Computed values

Crystal  Symmetry  Functional  Result
Fr₂RbYbCl₆  Fm3̄m  r2SCAN+rVV10  theoretical minimum direct band gap 0.88 eV; theoretical energy gap including spin-orbit interaction 0.66 eV
ScMn2Ge2  I4/mmm  r2SCAN meta-GGA  absorption cross section per unit volume of a small sphere in water from 400 to 700 nm 14 μm²/μm³; absorption cross section per unit volume of a small sphere in water from 700 to 1350 nm 5.8 μm²/μm³
VMnIr2  Pmm2  r2SCAN meta-GGA  magnetic moment 0.00 μB per atom
PaTcPO  P4/nmm  r2SCAN meta-GGA  DOS at EF 0.40 per eV per atom
Y₄Rh₂InGe₄  C2/m  r2SCAN meta-GGA  imaginary part of the interband dielectric function at 3 eV 15; imaginary part of the interband dielectric function at 5 eV 8.5
K₂IrCl₄F₂  C2/m  HSE06 hybrid DFT  maximum absolute site-projected moment within Ir spheres 0.52 μ_B
Sr2Mg2Zn3  C2/m  r2SCAN meta-GGA  DOS at EF 0.44 per eV per atom
RbPd(SO₄)₂  C2/m  r2SCAN meta-GGA  formation energy -1.38 eV atom⁻¹
HfNiPd  Amm2  r2SCAN meta-GGA  real part ε1 of the complex permittivity for 633 nm light 4.0; imaginary part of the dielectric function at 633 nm 21
PuSnOSe₂  P4/nmm  r2SCAN+rVV10  DOS at EF 0.51 per eV per atom
Tl₂Pb(TeO₃)₂  R3̄m  r2SCAN+rVV10  valence-band hole effective mass within the ab plane 2.2 mₑ; mh* (∥ c) 1.8 mₑ
Co2Fe3Nb(PO4)6  R3  r2SCAN+U  NV (300 K) 3e+20 cm^-3; energy offset ΔE to the next same-spin valence band 0.02 eV; ΔE to VB top of opposite spin 0.11 eV
KTl3Br4  Cmmm  r2SCAN shifted to the HSE06 gap+SOC  theoretical absorption onset relative to the band gap 0.08 eV; photon energy hν at the 10 per micron onset of direct absorption 3.60 eV; coefficient of direct absorption for 589 nm light 0.00 per μm; maximum theoretical PV efficiency for a 0.5-micrometer-thick absorber (direct absorption only) 9.1 %
Pb₂MgBr₆  C2/m  r2SCAN+rVV10 shifted to the HSE06 gap  photon energy hν at the 1 per micron onset of direct absorption 3.99 eV; theoretical absorption onset relative to the band gap 0.19 eV; photon energy hν at the 10 per micron onset of direct absorption 4.45 eV; coefficient of direct absorption for 589 nm light 0.00 per μm; maximum theoretical PV efficiency for a 0.5-micrometer-thick absorber (direct absorption only) 0.0 %
ordered Sn₀.₇₅Ge₀.₂₅Te  P4/mmm  r2SCAN+rVV10  lightness in the CIE L*a*b* color space 89; a* value 4; CIELAB b* -1; chroma in the CIE L*a*b* colour space 4
SrMg  C2/m  r2SCAN meta-GGA  mean atoms-in-molecules (AIM) basin volume for Sr 27.2 Å3; mean atoms-in-molecules (AIM) basin volume for Mg 46.7 Å3
Li₈Sb₂Se  Immm  r2SCAN meta-GGA  hole eff. mass (a direction) 0.21 mₑ; hole mass along the b-axis 0.80 mₑ
TiAg₂  P4/nmm  r2SCAN meta-GGA  first-neighbor distance r(Ti–Ti) 2.79 Å; first-neighbor distance r(Ag–Ag) 2.87 Å
Sc6Ag5Ga  Cmmm  r2SCAN meta-GGA  plasma energy ħω_p 3.64 eV; Fermi velocity vF (rms) 3.95 ×10⁵ m/s; electrical resistivity times electron MFP 15.7 ×10⁻¹⁶ Ω m²; minimum unscreened plasma frequency 3.54 eV; highest plasma frequency ωp in any direction 3.78 eV; resistivity–mean free path product along the best axis 14.2 ×10⁻¹⁶ Ω m²
Sc₂ZrSb₃  I4/mmm  r2SCAN+rVV10  modulus of elasticity in shear 46.1 GPa; tensile modulus 116 GPa; ν 0.26; crystallographic density Dx 6.07 g/cm^3; hydrostatic bulk modulus 81.7 GPa; A^U 1.4
CsTl₂MoBr₆  P2₁/c  r2SCAN+U+rVV10  μ_0M_s 0.10 T
ScGe  Pnma  r2SCAN meta-GGA  single-crystal elastic constant C44 56.6 GPa; single-crystal elastic constant C55 64.7 GPa; single-crystal elastic constant C66 95.0 GPa
HoFe₂Ge₂  I4/mmm  r2SCAN meta-GGA  mean Bader charge on holmium atoms 1.59 e; mean Bader charge on iron atoms 0.17 e; mean Bader charge on germanium atoms -0.97 e
TlBe₂F₅  C2/c  r2SCAN meta-GGA  effective electron mass at 2° to the c direction 0.56 mₑ; effective electron mass m*e (⊥ to that direction) 0.88 mₑ